DFT results

Q: What does r2SCAN on HSE06 geometries give for the complex formed by a N dopant on an O site and a F dopant on an O site in α-Al₂O₃ (R3̄c) (charge -1, spin 1/2, about C1 symmetry, nucleus: O with 4 Al at 1.84 to 2.09 Å, 2.09 Å from the atom with the most spin) (remark: this charge is never the stable one)?
A: The ¹⁷O NQCC is 2.37 MHz and the Voronoi spin population of the atom is 0.034 electrons.

Task: estimate the r2SCAN on HSE06 geometries result for a Pb dopant on a Hf site in monoclinic HfO₂ (charge +1, spin 1/2, about C1 symmetry, nucleus: O with 3 Hf at 2.05 to 2.13 Å, 2.66 Å from the atom with the most spin) (remark: the sign means little, as η is near 1).
Answer: ¹⁷O NQCC 0.77 MHz

Task: estimate the HSE06 result for C on O's site next to Cl on O's site in monoclinic ZrO2 (P21/c) (charge 0, spin 1/2, on the O site with 4 Zr at a mean 2.21 Å and the O site with 3 Zr at a mean 2.09 Å, about C1 symmetry, nucleus: O with 3 Zr at 2.04 to 2.18 Å, 4.27 Å from the atom with the most spin) (remark: this charge is never the stable one; the sign means little, as η is near 1).
Answer: ¹⁷O NQCC 0.53 MHz and EFG asymmetry parameter η 0.94